[mBEEF] cubic LaAu7O12 [No. 204]: electronic DOS in a window of about ±0.4 eV centered on the Fermi energy = 0.272 states/eV per atom
[DFT-HSE06] trigonal ScIn6GaN8 [No. 156]: E_onset (α = 10 μm⁻¹) = 2.753 eV, R(589 nm) = 20.19 %, refractive index at 589 nm = 2.582, imaginary part of the refractive index at 589 nm = 0.331, refractive index at 193 nm = 2.392, imaginary part of the refractive index at 193 nm = 1.426
[DSH] hexagonal HgO, +0.75% biaxial strain in the (10-10) plane: computed E_gap = 3.3 eV [measured: unstrained HgO (Pnma): band gap 2.21 eV (300 K)]
[DFT-HSE06] tetragonal Sc8AsP3Sb4 [No. 139]: computed E_gap = 0.0 eV
[rMS-RPBEl] Na2CoS2 [Ibam]: net spin moment = 0.6 μ_B/atom
[r2SCAN+D3(BJ)] orthorhombic CuO2F [No. 20] (remark: doubtful): length of lattice vector a = 5.692 Å
[DFT-PBEsol] ThCr2Si2-type BaRu2As2: volume = 21 Å³/atom
[r2SCAN+rVV10+SOC] hexagonal SrCd6Zn4 [No. 187]: volume = 20 Å³/atom